Computed values

W in Im-3m, ordered alloy with Mg on 1 of 16 W sites, neutral W15Mg cell of symmetry Pm-3m, in tension along [100], other stresses relaxed by r2SCAN → length of the most stretched W–W bond at 0% tensile strain 3.199 Å, length of the most stretched W–W bond at 1% tensile strain 3.234 Å, length of the most stretched W–W bond at 2.5% tensile strain 3.288 Å, length of the most stretched W–W bond at 5% tensile strain 3.377 Å, length of the most stretched W–W bond at 7.5% tensile strain 3.468 Å, length of the most stretched W–W bond at 10% tensile strain 3.558 Å